DFT results

When CuMnBr4 [I-4] is calculated with r2SCAN meta-GGA, the density is 3.84 g/cm³, the energy above competing phases is 64 meV/atom and the cohesive energy is 2.85 eV/atom.

When SiSe [Pnma] is calculated with r2SCAN+rVV10, the density is 4.06 g/cm³, the energy above competing phases is 404 meV/atom and the cohesive energy is 3.73 eV/atom.

We ran r2SCAN+rVV10 on Ac3AlS6 [Cmc21] and found that its density is 5.30 g/cm³, its energy above competing phases is 22 meV/atom and its cohesive energy is 5.61 eV/atom.

When ZrSeS [P3m1] is calculated with r2SCAN+D4, the density is 4.54 g/cm³ and the energy above competing phases is 0 meV/atom.

When MnPtAl [P-62m] is calculated with r2SCAN meta-GGA, the density is 10.07 g/cm³, the energy above competing phases is 134 meV/atom, the cohesive energy is 4.86 eV/atom and the states at Fermi level is 0.31 per eV per atom.

We ran r2SCAN+U on CaV2O4 [P21/c] and found that its density is 4.61 g/cm³ and its energy above competing phases is -72 meV/atom.

We ran r2SCAN meta-GGA on LiNb3O8 [P21/c] and found that its density is 4.99 g/cm³, its energy above competing phases is -14 meV/atom and its cohesive energy is 6.50 eV/atom.

When Y3GaO6 [Cmc21] is calculated with r2SCAN+rVV10, the density is 5.45 g/cm³, the energy above competing phases is 0 meV/atom and the cohesive energy is 6.80 eV/atom.

We ran r2SCAN+rVV10 on BaZnSbF [P4/nmm] and found that its density is 6.02 g/cm³, its energy above competing phases is -27 meV/atom, its cohesive energy is 3.93 eV/atom and its states at Fermi level is 0.07 per eV per atom.

We ran r2SCAN meta-GGA on Pr6N5 [C2/m] and found that its density is 7.08 g/cm³, its energy above competing phases is -4 meV/atom and its states at Fermi level is 0.29 per eV per atom.

We ran r2SCAN meta-GGA on Cs2ReF7 [C2/c] and found that its density is 5.24 g/cm³, its energy above competing phases is 4 meV/atom and its cohesive energy is 4.23 eV/atom.

When Ti4N3 [R-3m] is calculated with r2SCAN meta-GGA, the density is 5.19 g/cm³, the energy above competing phases is 21 meV/atom, the cohesive energy is 6.48 eV/atom and the states at Fermi level is 0.50 per eV per atom.